Computed values

## interstitial hydrogen near the interface between amorphous Al2O3 and the underlying amorphous InGa3Zn2O8, amorphous InGa3Zn2O8 layer, 6.4 Å away from interface 1, bonded to 1 oxygen when the charge is +1 and to 2 zinc when it is -1
TASK results
remark: one site in one model; the glass itself may hold the carrier; the same calculation in HSE06 missed its lab check
+1/-1 trap level above the valence band edge of amorphous InGa3Zn2O8: 2.70 eV

## O vacancy in the vicinity of the a-InGa3Zn2O8/a-HfO2 interface, a-InGa3Zn2O8 side, 6.3 Å from interface 1, local coordination 2 Ga + 1 In
r2SCAN results
remark: one site in one model; the glass itself may hold the carrier; a nearby site is lower; a lower state of another sort isn't counted; a lower structure may be missing; the same calculation in HSE06 missed its lab check
+2/0 trap level above the valence band edge of amorphous InGa3Zn2O8: 1.19 eV